crystal; system; functional; remark; result
bare TiN(100) slab; one impact of a neutral 25 eV Kr atom, along the surface normal, targeted 0.1 Å off the highest Ti atom, path 0.10 Å from Ti (0.2 Å deep) and 0.10 Å from N (2.2 Å deep), 0 K slab, depth zero at the host's highest atom, positive downward; r2SCAN molecular dynamics; one trajectory, not a mean; "ΔPE at 242.8 fs 7.81 eV; ΔPE at 367.8 fs 5.18 eV"
bare (100) face of Si₀.₅Ge₀.₅ reconstructed into a p(2×2) pattern of tilted dimers; one impact of a neutral 35 eV Ar atom, impact along the surface normal, aimed at 0.1 Å from the centre of the broadest gap between the top-lying atoms, b = 0.51 Å relative to Ge 2.9 Å below the top and b = 1.52 Å relative to Ge 4.3 Å below the top, slab at 0 K, depths from the host's highest atom, sign negative above it; r2SCAN molecular dynamics; one trajectory, not a mean; "ΔPE at 196.3 fs 17.30 eV; ΔPE at 448.3 fs 10.74 eV"
(1̄11) surface of monoclinic HfO₂, hydroxylated with 2.3 terminal and 2.3 bridging OH groups per nm², after exchange of OH for F at 3.1 per nm²; recoil ejection of F from the surface, F atom 1.11 Å below the topmost atom, with 2 F-Hf bonds to the surface, 8.337 eV recoil along the outward surface normal, 1.31 nm² cell, 0 K, single trajectory; r2SCAN molecular dynamics; the fragment may still share charge with the slab where its flight was stopped; ΔPE at 59.38 fs 6.34 eV
Cl-exchanged β-Si₃N₄(0001) (6.0 NH₂ and 6.0 NH per nm², 6.0 NH₂→Cl exchanges per nm²); one impact of a neutral 25 eV Ar atom, normal incidence at 0 K, aimed 0.1 Å off the highest Si, the path missing an Cl 1.7 Å above the top by 1.00 Å and an Si 0.1 Å below the top by 0.10 Å, z measured downward from the host's highest atom, negative above it; r2SCAN molecular dynamics; one trajectory, not a mean; "ΔPE at 1.2 fs -0.01 eV; ΔPE at 7.1 fs 0.09 eV; ΔPE at 13 fs 1.04 eV; ΔPE at 19 fs 5.36 eV; ΔPE at 24.2 fs 9.20 eV; ΔPE at 27.1 fs 8.18 eV"